Simulation summary

formula & symmetry & case & functional & calculated band gap E$_g$ [eV] & lab value \\
\hline
Al$_3$P$_2$Sb & P3m1 & -2.4% axial strain in the [11$\bar{2}$0] direction & TPSS & 0.0 & - \\
SrSnO3 & Cmcm & +1.6% uniaxial strain along [100], other dimensions held & HISS & 4.9 & unstrained SrSnO3 (Pnma): band gap = 4.16 eV \\